First-principles data

H-covered Si(110), reaction SnH4(g) + H* → SnH3* + H2(g) (exchange with a surface group; the molecule's Sn atom gives one of its own H atoms to the leaving group, and takes the surface's) at a surface Si atom, 1.25 nm² cell; rev-vdW-DF2//r2SCAN+rVV10 (remark: not checked against measurements); activation energy with respect to the adsorbed reactant 1.84 eV; TS energy vs. separated reactants 1.66 eV; reverse barrier from the adsorbed products 2.14 eV; energetic span δE, max(Ej − Ei) with state j after state i, desorption included 1.84 eV
bare W(110) surface, reaction C5H14NSi* + H2O → SiMe3(NMe2) + OH* at a full inhibitor layer of (dimethylamino)trimethylsilane (bound by SiMe3(NMe2) → SiC5H14N* + ½ H2; 2.0 per nm²), A = 1.48 nm² per cell; RPBE//r2SCAN+rVV10 (remark: r2SCAN+rVV10 missed its lab check on layers' densities and losses); energy barrier with respect to the adsorbed state 0.51 eV; apparent activation energy relative to the separated reactants 0.87 eV; reaction energy from the separated reactants to the adsorbed products -0.27 eV; reaction energy to the fully separated products, referenced to the separated reactants -1.22 eV; annealed-surface reaction energy, separated reactants to separated products -1.47 eV; energy cost of desorbing the volatile by-product -0.95 eV
amorphous Ta2O5 with 4.7 OH per nm², reaction O-H* + HfI4 → O-HfI3* + HI, 1.27 nm² cell; HSE06-D3(BJ)//r2SCAN+rVV10 (remark: r2SCAN+rVV10 missed its lab check on barriers; includes a surface proton's move; one patch of a glass that a learned potential made; the slab has a lower form); energy barrier with respect to the adsorbed state 0.81 eV
α-quartz SiO2(0001) with 9.7 geminal silanols per nm², etch step (*O)SiF3 + H2(g) → *OH + SiHF3(g) (H2 breaking the last Si-O back bond; once the site has reacted with 1 HF), 1.44 nm² cell; rev-vdW-DF2//r2SCAN+rVV10 (remark: r2SCAN+rVV10 missed its lab check on barriers); reaction barrier measured from the adsorbed initial state 2.10 eV; ETS (relative to separated reactants) 2.01 eV; reverse barrier from the adsorbed products 1.46 eV
hydroxylated monoclinic HfO2(-111) surface with 2.3 terminal and 2.3 bridging OH groups per nm², reaction HfCl4 → HfCl3* + Cl*, A = 1.31 nm² per cell; r2SCAN+rVV10 (remark: this method missed its lab check on barriers; a higher saddle may lie on the way; other bonds change too); energy barrier with respect to the adsorbed state 0.35 eV; apparent activation energy relative to the separated reactants -2.69 eV
clean Si(001)-2×1, strained by −3.0% in its plane, reaction C (adatom) + Si (top layer) → C (top layer) + Si (adatom) (an adatom's exchange into the top layer), 2.22 nm² cell; HSE06-D3(BJ)//r2SCAN+rVV10 (remark: not checked against measurements); activation barrier 1.09 eV; reverse activation energy 1.70 eV
otherwise H-terminated Si(001)-(2×1), reaction GeCl4(g) → GeCl3* + Cl* (dissociative adsorption) at neighbouring atoms of two dimers in one row (bare Ge and bare Ge), A = 2.36 nm² per surface cell; r2SCAN+rVV10 (remark: this method missed its lab check on barriers; a lower path may exist); activation energy with respect to the adsorbed reactant 0.18 eV; TS energy vs. separated reactants -0.19 eV; reverse activation energy 2.48 eV; overall activation energy, largest rise from any state to a later one 0.18 eV
bare TiSi2 (C54) (001), reaction EtOH → C2H5O* + H* (by C-H scission, with further changes of bonds; EtOH = ethanol), A = 1.57 nm² per cell; rev-vdW-DF2//r2SCAN+rVV10 (remark: r2SCAN+rVV10 missed its lab check on barriers; the slab has a lower form); energy barrier with respect to the adsorbed state 1.27 eV; apparent activation energy relative to the separated reactants 0.12 eV
bare Cu(110) surface, reaction aniline → C6H6N* + H* (by C-H scission), A = 1.08 nm² per cell; r2SCAN+rVV10 (remark: this method missed its lab check on barriers); energy barrier with respect to the adsorbed state 1.32 eV; apparent activation energy relative to the separated reactants -0.38 eV
methyl-terminated OSG (SiCOH) with Me/Si ≈ 0.33 (Si30C10O55H30 cell), reaction Si-CH3 + NH3 → Si-NH2 + CH4 of one molecule with one Si-CH3 bond, at the bond giving the lowest saddle point located; PBE0-D3(BJ) on r2SCAN+rVV10 geometries (remark: barely checked against measurements; the glass is a bond-switching model; probably about 0.2 eV too low, to judge by coupled cluster on molecules); activation energy Ea from the lowest-energy pre-reaction state at the bond 1.88 eV
β-Si3N4(0001) with 6.0 Cl and 6.0 NH per nm², etch step (*N)2(*NH)SiCl + H2O(g) → (*N)2(*NH)Si(OH) + HCl(g) (H2O replacing Cl), 1.50 nm² cell; HSE06-D3(BJ)//r2SCAN+rVV10 (remark: r2SCAN+rVV10 missed its lab check on barriers); reaction barrier measured from the adsorbed initial state 1.42 eV; ETS (relative to separated reactants) 1.27 eV; reverse barrier from the adsorbed products 1.72 eV; maximum energy increase from any state to any later state along the reaction path, counting desorption 1.42 eV
Nb(110) with its terrace covered by 0.8 Cl per nm², etch step *NbOCl2 + *Cl → NbOCl3(g) (the Nb is an adatom, and takes Cl from the terrace), surface area of 1.23 nm² per cell; r2SCAN+rVV10 (remark: not checked against measurements; a higher saddle may lie on the way); activation barrier 0.51 eV; reverse barrier from the adsorbed products 0.17 eV; highest overall barrier between any state and a later state, with the desorption step counted 5.78 eV
otherwise clean Si(001)-2×1 with one Sn atom at the nearest like top-layer site not bonded to the site, reaction H* + H* → H2(g) (recombinative desorption) at neighbouring atoms of two dimers in one row (Si-H and Si-H), A = 2.36 nm² per surface cell; RPBE//r2SCAN+rVV10 (remark: r2SCAN+rVV10 missed its lab check on barriers; a bare dimer is flat rather than buckled in some state); activation barrier 2.03 eV; reverse barrier from the adsorbed products 0.12 eV
clean TiN(100), reaction Mo(cht)(CO)3 → C10H7MoO3* + H* (by C-H scission, on the surface's metal atoms; Mo(cht)(CO)3 = tricarbonyl(cycloheptatriene)molybdenum) at a full inhibitor layer of butanal (bound by butanal → C4H7O* + ½ H2; 5.6 per nm²), A = 1.78 nm² per cell; optB88-vdW//r2SCAN+rVV10 (remark: not checked against measurements; a higher saddle may lie on the way; its electronic state is in doubt); energy barrier with respect to the adsorbed state 3.97 eV
germanium (100) surface in the 2×1 reconstruction with one hydrogen atom at each end of every dimer, etch step (*Ge)2(*GeH)GeF + HF(g) + HF(g) → (*Ge)2GeF2 + *GeH2 + HF(g) (HF breaking the Ge-Ge dimer bond, with a second HF as the proton's relay), simulation cell of 1.28 nm²; rev-vdW-DF2//r2SCAN+rVV10 (remark: r2SCAN+rVV10 missed its lab check on barriers; a higher saddle may lie on the way); reaction barrier measured from the adsorbed initial state 1.47 eV; ETS (relative to separated reactants) 0.59 eV; reverse barrier from the adsorbed products 1.55 eV
Cu2O(100) with 5.6 bridging OH per 100 Å² (model for the native oxide on copper), reaction BuPO3H2 → O2P(OH)Bu* + H* (by O-H scission; BuPO3H2 = butylphosphonic acid), A = 1.43 nm² per cell; r2SCAN+rVV10 (remark: this method missed its lab check on barriers; a lower path may exist); energy barrier with respect to the adsorbed state 0.60 eV; apparent activation energy relative to the separated reactants -1.06 eV
bare Ru(0001) surface, reaction C3H7O* → C3H6O + H* at a full inhibitor layer of isopropanol (bound by iPrOH → C3H7O* + ½ H2; 3.8 per nm²), A = 1.57 nm² per cell; r2SCAN+rVV10 (remark: this method missed its lab check on layers' densities and losses; a higher saddle may lie on the way); activation energy 0.93 eV
Mo(110), with half a layer of O in threefold hollows (2×1), reaction aniline → C6H6N* + H* (by C-H scission, on the surface's metal atoms), 1.12 nm² cell; RPBE//r2SCAN+rVV10 (remark: r2SCAN+rVV10 missed its lab check on barriers); energy barrier with respect to the adsorbed state 1.23 eV; apparent activation energy relative to the separated reactants 1.30 eV
a-Al2O3 slab with 7.2 surface OH per nm², reaction GeCl4 → GeCl3* + Cl*, A = 1.11 nm² per cell; rev-vdW-DF2//r2SCAN+rVV10 (remark: r2SCAN+rVV10 missed its lab check on barriers; a lower path may exist; includes a surface proton's move; one patch of a glass that a learned potential made; the saddle may be that of another motion; the slab has a lower form); energy barrier with respect to the adsorbed state 0.82 eV